First-principles data

compound & symmetry & system & method & net spin moment of the cell [μB] & largest spin moment on one atom [μB] \\
\hline
layered MnLi2O3 & C2/m, #12 & V_O[0] center (site 2 of 2), simulation box of 36 atoms & r²SCAN & 0.000 & 2.916 \\
HfSn3O8 & Pmmm & neutral Sn vacancy (site 3 of 3), 24-atom cell & r²SCAN & 4 & 0.512 \\